| crystal | symmetry | system | method | remark | density of states N(E) averaged over approximately E<sub>F</sub> ± 0.2 eV [states/eV per atom] |
|---|---|---|---|---|---|
| rhombohedral GeSi<sub>4</sub>C<sub>5</sub> | R3m | under 1.5 GPa | rev-vdW-DF2 | doubtful | 0.175 |